Simulation summary

Crystal  Space group  Case  Functional  Theoretical smallest direct gap [eV]
MgRaAsH  P3m1  -  r²SCAN  2.615
InGeS3  C2/m  -  GW (G₀W₀@HSE06)  2.429
C4H10N2O2  Pnma  +1.6% biaxial strain parallel to (100)  rVV10  4.124
Li2TaBiO6  R3  +3% shear strain between [0001] and [11-20]  WC  1.806